Cs$_2$Bi$_2$Al$_2$O$_7$ [P-3m1] by r²SCAN → conduction-band density-of-states effective mass 1.3 m0, conduction-band effective DOS at room temperature 3.6e+19 cm^-3, gap to the next-higher conduction band 1.03 eV, hole eff. mass 2.5 m0, hole density-of-states effective mass 5.0 m0, hole effective density of states (Nv) at room temperature 2.8e+20 cm^-3
CaAuGe [Pnma] by r²SCAN → nearest-neighbour Au–Ge distance 2.58 Å, nearest-neighbour Ca–Au distance 3.06 Å, nearest-neighbour Ca–Ge distance 3.08 Å
LaFe$_4$Zn$_8$ [I4/mmm] by r²SCAN → cell volume per atom 15.2 Å³ per atom
CaSc$_2$Zn$_9$ [R-3m] by r²SCAN → N_3d(E$_F$) of Ca in states/(eV·Ca atom) 0.50, N_3d(E$_F$) of Sc in states/(eV·Sc atom) 1.53, N_3d(E$_F$) of Zn in states/(eV·Zn atom) 0.011
MoFeAs [Pnma] by r²SCAN → average QTAIM charge of Mo 0.66 e, average QTAIM charge of Fe 0.14 e, average QTAIM charge of As -0.80 e
ordered Ga$_{0.6}$Al$_{0.4}$ [Fdd2] by r²SCAN → E$_f$ 0.12 eV atom⁻¹
C$_9$H$_6$N$_2$O$_5$ [P-1] by r2SCAN+rVV10 → effective mass of electrons at an angle of 5° to the crystallographic c axis 3.4 m0, electron effective mass m* along a direction tilted 6° from the reciprocal axis a* 5.4 m0, effective mass of electrons (5° from the normal to the a–c plane) 42 m0
C$_{28}$H$_{30}$O$_2$S$_2$ [P-1] by HSE06 → theoretical direct band gap 1.51 eV, bandgap calculated with spin–orbit coupling (SOC) 1.36 eV
mitscherlichite (K$_2$CuCl$_4$·2H$_2$O) by r2SCAN+U → average QTAIM charge of K 0.87 e, average QTAIM charge of Cu 1.19 e, average QTAIM charge of O -1.24 e, average QTAIM charge of H 0.62 e, average QTAIM charge of Cl -0.74 e
trigonal Rb3Ag2CeCl9 [P-3m1, trigonal] by r2SCAN+rVV10 → E$_f$ -1.88 eV atom⁻¹
vanadium oxytrifluoride [P1] by r2SCAN+rVV10 shifted to the HSE06 gap → static index of refraction (electronic only) 1.85, electronic contribution to the dielectric constant 3.43, refractive index at 589 nm 1.90, zero-frequency electronic birefringence Δn(0) 0.185, birefringence at a wavelength of 589 nm 0.196, Abbe number (ν$_d$) 28
PuTaO$_6$ [C2/m] by r²SCAN → distance to the convex hull 190 meV per atom, cohesive energy 6.06 eV atom⁻¹, theoretical density 7.38 g/cc, formation enthalpy with spin-orbit coupling -2.612 eV atom⁻¹
C$_{12}$H$_{14}$N$_2$O$_3$S [P-1] by r2SCAN+rVV10 shifted to the HSE06 gap → direct absorption onset at α = 1 μm⁻¹ 3.67 eV, theoretical excess of the optical onset over the energy gap 0.34 eV, direct absorption onset at α = 10 μm⁻¹ 3.96 eV, 589 nm absorption coefficient due to k-conserving transitions 0.00 per μm, theoretical maximum power conversion efficiency of a 0.5 μm thick solar cell from direct absorption 0.7 %
Tl$_2$PuGeSe$_4$ [P2/m] by r2SCAN+rVV10 → size of the spin moment per plutonium atom with spin-orbit interaction included 4.09 μB
Rh$_2$PdGe$_2$ [P4/mbm] by r²SCAN → average QTAIM charge of Rh -0.38 e, average QTAIM charge of Pd -0.14 e, average QTAIM charge of Ge 0.45 e
double perovskite Ba$_2$HoRuO$_6$ by r²SCAN → O quadrupolar asymmetry parameter η$_Q$ 0.04, unsigned quadrupole coupling constant (QCC) of O 3.22 MHz, O NQR frequency ν$_{NQR}$ (highest line) 0.965 MHz